Simulation summary

formula & space group & theory & result \\
\hline
FrCuCm$_{2}$S$_{4}$ & Cmcm, #63 & r2SCAN+rVV10 & energy offset ΔE to the next same-spin valence band 0.00 eV \\
FeV$_{2}$O$_{6}$ & C2/m, #12 & r2SCAN+U & energy offset ΔE to the next same-spin valence band 0.83 eV \\
KPb2PuBr8 & P2/m & r2SCAN+rVV10 & energy offset ΔE to the next same-spin valence band 0.04 eV; E$_{VBM}$ − E$_{VBM}$(opposite spin) 0.99 eV \\
Li$_{4}$Cu$_{3}$FeO$_{8}$ & R-3m, #166 & r2SCAN+U & energy offset ΔE to the next same-spin valence band 0.00 eV \\
Li3RuCl8 & C222 & r2SCAN meta-GGA & energy offset ΔE to the next same-spin valence band 0.00 eV \\
C$_{8}$H$_{10}$Cu$_{2}$F$_{4}$N$_{4}$O$_{2}$ & P2$_{1}$/c, #14 & r2SCAN+rVV10 & energy offset ΔE to the next same-spin valence band 0.19 eV \\
Ba$_{2}$Cu$_{2}$CoO$_{2}$S$_{2}$ & I4/mmm, #139 & r2SCAN meta-GGA & energy offset ΔE to the next same-spin valence band 0.01 eV \\
BaCoTeO$_{5}$ & C2/c, #15 & r2SCAN+U & energy offset ΔE to the next same-spin valence band 0.00 eV \\
CmFeAsO & P4/nmm, #129 & r2SCAN meta-GGA & energy offset ΔE to the next same-spin valence band 0.87 eV \\
SrIrVO$_{6}$ & C2, #5 & r2SCAN meta-GGA & energy offset ΔE to the next same-spin valence band 0.01 eV \\
BrF$_{4}$·2HF & Pc, #7 & r2SCAN+rVV10 & energy offset ΔE to the next same-spin valence band 0.00 eV \\
GdTbZn$_{2}$As$_{2}$O$_{2}$ & P4mm, #99 & r2SCAN meta-GGA & energy offset ΔE to the next same-spin valence band 0.00 eV \\
Ca$_{3}$Mo$_{2}$O$_{7}$ & Cc, #9 & r2SCAN+U & energy offset ΔE to the next same-spin valence band 0.01 eV \\
BaFeCr$_{2}$O$_{8}$ & P-1, #2 & r2SCAN+U & energy offset ΔE to the next same-spin valence band 1.44 eV \\
Na$_{2}$Ca$_{3}$PaSe$_{6}$ & C2/m, #12 & r2SCAN+rVV10 & energy offset ΔE to the next same-spin valence band 1.70 eV; E$_{VBM}$ − E$_{VBM}$(opposite spin) 1.62 eV \\
NaCmTe2 & R-3m & r2SCAN+rVV10 & energy offset ΔE to the next same-spin valence band 0.00 eV \\
BaCoTe2O8 & C2/m, No. 12 & r2SCAN+U & energy offset ΔE to the next same-spin valence band 0.12 eV \\
Li$_{4}$ZnFeO$_{6}$ & C2, #5 & r2SCAN+U & energy offset ΔE to the next same-spin valence band 0.06 eV \\
BaCuNiF$_{7}$ & C2, #5 & r2SCAN+U & energy offset ΔE to the next same-spin valence band 0.00 eV \\
Tl$_{3}$SrMn$_{2}$Cl$_{9}$ & P-3m1, #164 & r2SCAN+U+rVV10 & energy offset ΔE to the next same-spin valence band 0.00 eV \\
Pu(HF$_{2}$)F$_{3}$ & C2/c, #15 & r2SCAN+rVV10 & energy offset ΔE to the next same-spin valence band 0.20 eV \\
MnGeF$_{6}$ & P2$_{1}$/c, #14 & r2SCAN+U & energy offset ΔE to the next same-spin valence band 0.13 eV \\
Rb2Cu2NiF6 & C2/m & r2SCAN+U & energy offset ΔE to the next same-spin valence band 0.06 eV \\
LiGdAuAl & F-43m, #216 & r2SCAN meta-GGA & energy offset ΔE to the next same-spin valence band 0.29 eV \\